[r2SCAN] rhombohedral MgIn₂Se₄ (R3̄m): electron density-of-states effective mass = 0.15 m0, effective electron mass m_n* in the direction of lowest mass = 0.14 m0, largest principal value of the conduction-band effective mass tensor = 0.19 m0, energy separation to the next conduction band at the CBM = 1.06 eV, DOS effective mass m_d* for holes = 8.11 m0, smallest principal effective mass of holes = 1.69 m0
[r2SCAN+rVV10] Na4In2H (Cmmm): magnetic moment = 0.00 μ_B/atom
[r2SCAN+rVV10] monoclinic KBiP₂Se₆ (P2₁): calculated E_g = 2.04 eV
[PBEsol] trigonal MgHf₂N₃ (P3̄m1): phonon-limited resistivity along the most conductive direction at room temperature = 28.78 μΩ·cm, ρ_max/ρ_min over crystal directions = 3.83, resistivity due to phonon scattering at 77 K, calculated with Ziman's formula = 5.06 μΩ·cm, temperature coefficient of resistivity (TCR) due to electron-phonon scattering at room temperature = 0.41 % per K, Drude scattering time τ at room temperature = 5.9 fs, PBEsol plasma energy = 4.66 eV
[phonons alone in r2SCAN, at 300 K] hexagonal MoBeB (P6̄m2): r2SCAN electron mean free path at room temperature = 11.7 nm
[mBJ] Li2BaSrBi2 (P-3m1): calculated minimum direct gap minus fundamental gap with the modified Becke–Johnson potential = 0.25 eV
[Boltzmann equation in PET-MAD, on a structure that the potential relaxed and DFT didn't] Tl4HfSe4 (C2/m), temperature: 300: off-diagonal fraction κ_OD/κ_L at room temperature (phonon Boltzmann transport, MLFF) = 13 %, MLIP-BTE ratio of four-phonon to total scattering for heat-conducting modes at room temperature = 18 %, thermal-conductivity-weighted median phonon mean free path at room temperature from the BTE with a machine-learning interatomic potential = 10.1 nm
[r2SCAN] tetragonal Nb₂MoB₂ (P4/mbm): calculated E_g = 0.00 eV
[r2SCAN] rhombohedral NiMnF₆ (R3̄): average volume per atom = 11.4 Å³ per atom
[r2SCAN] LiZn2 (Cmcm): magnetic moment = 0.00 μ_B/atom
[r2SCAN] hexagonal NaSrP (P6̄2m): r2SCAN high-frequency relative permittivity = 6.71
[PBEsol] tetragonal LiBS₂ (I4̄2d): average volume per atom = 14.5 Å³ per atom
[optB86b-vdW] monoclinic TaS₂ (C2/m): mass density = 7.06 g/cm^3, energy above the convex hull of competing phases = 17 meV atom⁻¹, electronic density of states at the Fermi level N(E_F) = 0.34 per eV per atom [lab value: TaS2 (phase not stated): density = 6.86 g/cm³]
[r2SCAN] orthorhombic Pb₂NbW₂O₈ (Pmmm): signed spin polarisation of the current (majority +, minority −) = 0.0 %, ħω_p (minimum over directions) = 1.60 eV, ħω_p (largest principal component) = 4.90 eV, resistivity–MFP product = 18.5 10⁻¹⁶ Ω m², ρλ figure of merit along the optimum axis = 12.0 10⁻¹⁶ Ω m², worst-axis ρλ product = 108.1 10⁻¹⁶ Ω m²
[r2SCAN] Cs2AgCl (P4/mmm): average volume per atom = 39.3 Å³ per atom
[PBEsol against the same structure] tetragonal InBi (P4/nmm), compare: structure: ΔE (PBEsol) with respect to the trial's reported lower-lying structure = -63 meV atom⁻¹